DFT results

According to RPBE on r2SCAN+rVV10 geometries, an MFM capacitor at V = 0 (film: Pca21 Hf0.5Zr0.5O2 (111), both electrodes: Ru (0001)) (6 cation planes thick, ordered alloy, hcp Ru strained to fit the film, abrupt single-domain model, polarization counted from cubic fluorite, polarized from bottom to top, with one added H atom just above cation plane 4 from the bottom (by its place in the cubic fluorite), one per 45 Å², neutral cell) (remark: not checked against measurements) has a formation energy of the added H (relative to H2 at 0 K, uncorrected) of 0.98 eV.